First-principles data

formula  system  functional  remark  minimum adsorbate–surface C–Mo distance [Å]
C adatom on Mo(110) precovered with 8.9 Cl atoms per nm²  1.12 nm² cell  rev-vdW-DF2  the surface itself rearranges; the layer rearranges into a higher form than its reference, and a lower one may exist  1.98